According to r2SCAN+rVV10, the clean Cu(110) surface after uptake of 1.4 N atoms/nm² (0.72 nm² cell) (remark: from a provisional projection) has an avg. ICOHP (Cu–Cu back bonds, intact), before modification, surface Cu binding 1 added N of -0.90 eV and an average back-bond ICOHP to Cu after surface modification (unbroken bonds, surface Cu with 1 added N) of -0.77 eV.